Calculated properties

With r2SCAN + SOC, we obtain for MgTe [P4/nmm, no. 129] an Eg (r2SCAN+SOC) of 2.22 eV. Experimentally, MgTe (phase not stated) has a band gap of 3.5 eV (approximate).
Calculations on InNdPt4 [F-43m, no. 216] with DFT (r2SCAN) yield an interband ε2 at 3 eV of 14 and an interband ε2 at 5 eV of 7.3.